{"formula": "alpha-quartz SiO₂", "case": "vacancy–vacancy defect pair (V_Si–V_O), charge -1, spin 1/2, about C1 symmetry, nucleus: O with 1 Si at 1.60 Å, 2.43 Å from the atom with the most spin", "xc": "r2SCAN on HSE06 geometries", "remark": "in a test radical the isotropic part was over 25% off the all-electron value", "Fermi contact hyperfine coupling a_iso of ¹⁷O [MHz]": -98.4, "b(¹⁷O) in A∥ = a + 2b [MHz]": -71.4}
{"formula": "baddeleyite-type HfO₂", "case": "B at an interstitial site (Bᵢ), charge 0, spin 1/2, about C1 symmetry, nucleus: O with 1 B at 1.50 Å and 3 Hf at 2.11 to 2.35 Å, 1.5 Å from the atom with the most spin", "xc": "r2SCAN on HSE06 geometries", "remark": "this charge is never the stable one; in a test radical the isotropic part was over 25% off the all-electron value", "Fermi contact hyperfine coupling a_iso of ¹⁷O [MHz]": -35.1, "b(¹⁷O) in A∥ = a + 2b [MHz]": -10.2}